Zn2VO4 (C2/m), (100) surface, 10.2 Å film; DFT (r2SCAN); conduction band minimum below the vacuum level 4.3 eV
lithium uranium bromide Li2UBr6 (P-31c), 2D sheet, 2 layers thick; rVV10+SOC (remark: not the ground state); maximum local spin moment 1.852 μ_B; maximum absolute site-resolved orbital moment m_orb 1.604 μ_B
LiSrHTa2O7 (Ama2), Ta-site Ru (6-fold site), x_Ru = 12.5%; PBEsol+DMFT; max. long-lived d moment (PM state) 2.324 μ_B; maximum instantaneous local moment of a d shell 2.642 μ_B
ZnInAsSe (R3m); rVV10; computed bandgap 0.0 eV
ordered Zr0.75Ti0.25TaGe (Amm2); DFT (r2SCAN); cell volume per atom 18 Å³/atom
Sc2Zr2Fe2SiGe3 (Cm); MACE-MPA-0 (machine-learned potential); shear modulus (VRH average) 67.30 GPa; VRH Young's modulus 170.2 GPa; maximum zone-centre phonon frequency ω_max of the modelled cell 404.2 cm⁻¹; mixing energy relative to ScZrFeGe2 and ScZrFeSi2 in the C2/m structure -12.34 meV atom⁻¹; Hill-averaged Poisson ratio 0.265; longitudinal sound velocity vl (polycrystalline) 5.811 km s⁻¹
Ta5Al3 (Fmmm); hybrid DFT (HSE06); DOS near EF (about ±0.4 eV) 0.385 states/eV per atom
BaYb2NiO5, (100) film, about 7 Å thick; MGGAC (remark: 4f moments left out); maximum local spin moment 1.683 μ_B
iron silicide Fe10Si, (100)-oriented slab, ~10 Å thick, outermost Fe replaced by Co; optPBE-vdW; computed bandgap 0.0 eV
Rb2PdBr3I (Amm2); DFT (r2SCAN); B0 11 GPa
CrRu2 intermetallic (Pnma), (010) surface plane, film thickness 8.0 Å; N12; DOS near EF (about ±0.2 eV) 1.136 states/eV per atom
NbIr2 (I41/amd), (001) surface, 6.0 Å film; DFT-PBEsol; workfunction 5.0 eV
Zr4CoGa intermetallic (P4/mcc), (101) surface plane, film thickness 8.3 Å; DFT (LDA); DOS near EF (about ±0.2 eV) 1.314 states/eV per atom
Ba2CaPt7Al2 intermetallic (C2/m), Al-site Ga, 1/6 substitution; DFT-PBEsol; DOS near EF (about ±0.4 eV) 0.388 states/eV per atom
Ti2MnFe intermetallic (P4/mmm); SevenNet-0 (machine-learned potential); C44 33.19 GPa; Hill-averaged Poisson ratio 0.352; longitudinal sound velocity vl (polycrystalline) 5.915 km s⁻¹; transverse acoustic velocity vT in polycrystalline form 2.826 km s⁻¹; Debye characteristic temperature from elastic data 403.1 K
Nb2Co3Al intermetallic (P63/mmc); DFT-PBEsol; C33 373.2 GPa; C44 52.40 GPa; Hill-averaged Poisson ratio 0.323; longitudinal sound velocity vl (polycrystalline) 6.405 km s⁻¹; transverse acoustic velocity vT in polycrystalline form 3.274 km s⁻¹; Debye characteristic temperature from elastic data 466.3 K
tin bismuth selenide Sn5BiSe6 (C2/m); PET-OMat-S (machine-learned potential) (remark: without LO-TO splitting); top zone-centre optical mode 130 cm⁻¹
vanadium aluminum oxide VAlO3 (P21/m), (100) surface plane, film thickness 9.8 Å; r2SCAN+D3(BJ)-ATM (remark: not the ground state); ionisation energy 4.9 eV
Sc3PtZn3Si2 (P31m), neutral Xe interstitial, 27-atom cell, from the pure elements; optB88-vdW (remark: doubtful: it includes the strain energy of another functional's geometry); E_f 10.1 eV
Sr2PdAl intermetallic (R3m); DFT-PBEsol; computed bandgap 0.0 eV
BaMg2P2O8 (P-3); DFT-PBEsol; computed min. direct gap 4.907 eV
Na2Sc2Ti3SnO12 (R3); DFT (r2SCAN); mixing energy relative to NaScTi2O6 and NaScSn2O6 in the R3 structure 17.43 meV atom⁻¹
RbInPo (Cmcm), (001) surface plane, film thickness 11.0 Å; TM; ionisation energy 3.4 eV
Zr2AsN (P4/mmm); DFT-PBEsol; computed bandgap 0.0 eV